First-principles data

## gaseous TeOF4, name: tetrafluorooxotellurium
G0W0@ωB97X-D3(BJ)//ωB97X-D3(BJ) results
remark: not checked against measurements
IE of occupied level 8, numbered from the top with degenerate levels merged: 18.5 eV
IE of occupied level 9, numbered from the top with degenerate levels merged: 19.6 eV
IE of occupied level 10, numbered from the top with degenerate levels merged: 23.3 eV
IE of occupied level 11, numbered from the top with degenerate levels merged: 31.0 eV
IE of occupied level 12, numbered from the top with degenerate levels merged: 37.9 eV
IE of occupied level 13, numbered from the top with degenerate levels merged: 38.8 eV

## gaseous MgCp(CF3), name: (cyclopentadienyl)(trifluoromethyl)magnesium
G0W0@ωB97X-D3(BJ)//ωB97X-D3(BJ) results
remark: not checked against measurements
IE of occupied level 8, numbered from the top with degenerate levels merged: 15.7 eV
IE of occupied level 9, numbered from the top with degenerate levels merged: 17.8 eV
IE of occupied level 10, numbered from the top with degenerate levels merged: 18.0 eV
IE of occupied level 11, numbered from the top with degenerate levels merged: 18.5 eV
IE of occupied level 12, numbered from the top with degenerate levels merged: 18.6 eV
IE of occupied level 13, numbered from the top with degenerate levels merged: 22.1 eV

## gaseous AlH2Ph, name: dihydrido(phenyl)aluminium
G0W0@ωB97X-D3(BJ)//ωB97X-D3(BJ) results
remark: not checked against measurements
IE of occupied level 8, numbered from the top with degenerate levels merged: 14.5 eV
IE of occupied level 9, numbered from the top with degenerate levels merged: 15.0 eV
IE of occupied level 10, numbered from the top with degenerate levels merged: 15.5 eV
IE of occupied level 11, numbered from the top with degenerate levels merged: 17.2 eV
IE of occupied level 12, numbered from the top with degenerate levels merged: 19.5 eV
IE of occupied level 13, numbered from the top with degenerate levels merged: 23.4 eV